Within r²SCAN, a dilute Ca impurity in alpha-pentatantalum trisilicide is found to have a Ca solution enthalpy of 1.64 eV, an E_sol(Ca) at the solubility limit of 2.35 eV and a ΔV per Ca atom of 8.2 Å3.
Within HSE06, AgMg2GaS4 in Pmn21 is found to have a net spin moment of 0.00 μB per atom.